DFT results

At the RPBE-D3//r²SCAN+rVV10 level, GaEt3 adsorbed on dried amorphous SiO2, with strained, exposed Si and 1.4 free OH per nm² (coverage 0.69 per nm², reacted: split into GaC4H10 (on O) and C2H5 (on Si), 1 Ga-C bond opened) (remark: the same calculation in r2SCAN+rVV10 missed its lab check; one small patch, and a learned potential made the glass; the surface is metastable, as it has a lower form; other products may be lower) shows a reactive adsorption energy from the gas (negative if exothermic) of -3.15 eV.

According to HSE06-D3//r²SCAN+rVV10, ClF3 on Si(100)-(2×1) with each dimer atom capped by a single F (coverage 0.85 per nm², reacted: split into Cl (on Si) and 3 × F (on Si), 3 Cl-F bonds opened) (remark: not checked against measurements; other products may be lower) has a reactive adsorption energy from the gas (negative if exothermic) of -11.34 eV.